amorphous InGaZnO4, Zn atom (with a share of the trapped electrons; neighbours O at 1.94, 2.02 and 2.11 Å; nearest metal Ga at 2.58 Å; 1.56 Å from the defect) at an O vacancy holding one H (charge -1; as H on metal; the missing O was bonded to 1 In and 2 Ga; nearest metals Ga at 1.5 Å, Zn at 1.6 Å, Zn at 2.3 Å, Ga at 2.5 Å and Ga at 3.0 Å) by DFT (r2SCAN) (remark: not checked against measurements; a learned potential made the glass; metals trap two of the electrons, and in HSE06 such forms are almost never as stable as charge +1; without the cell's charged background, about 0.2 eV higher per unit of positive charge; with the core hole its sign may differ) → ΔEB(Zn 1s, initial state) with respect to the pristine-film Zn average 0.49 eV, initial-state Zn 1s core-level shift (CLS) from the same atom's binding energy in the pristine structure 0.65 eV